{"compound": "SrGeO3", "space_group": "P-1", "system": "point defect V_O, 2i position, fractional coordinates 0.04, 0.41, 0.4", "method": "HSE06", "remark": "further charges may be stable", "(0/2+) thermodynamic transition level above the valence band edge [eV]": 2.44, "(0/2+) thermodynamic transition level below the conduction band edge [eV]": 2.81}
{"compound": "Ga4MgO7", "space_group": "C2/c", "system": "point defect H_i", "method": "r2SCAN with HSE06 band edges", "(−/+) thermodynamic transition level above the valence band edge [eV]": 4.17, "(−/+) thermodynamic transition level below the conduction band edge [eV]": 0.34}